Calculated properties

Calculations on In2AlN3 in Cm with PBE yield a K_0 of 142 GPa. Calculations on Ge3Sn3N8 in Pm with PET-MAD-S 1.6 (machine-learned potential) yield a K_0 of 138 GPa. With SevenNet-l3i5 (machine-learned potential), we obtain for Al2GaNb3N8 in Pm a K_0 of 136 GPa. With LDA, we obtain for SiGe3N4O2 in P1 a K_0 of 90 GPa.